- cubic palladium bismuth antimonide PdBiSb in P213: DFT (r2SCAN) (remark: the crystal is unstable) reaction exothermicity with solid sulfur 0.76 eV/atom